orthorhombic PF$_3$ [Ama2, #40] (+0.75% biaxial strain in the (100) plane) was studied in HSE06+D3, where its electron effective mass equals 1.77 m_e.
tetragonal FeCo$_2$Pt intermetallic [P4/mmm, #123] was studied in WC (remark: doubtful: it includes the strain energy of another functional's geometry), where its formation energy equals -0.08 eV/atom.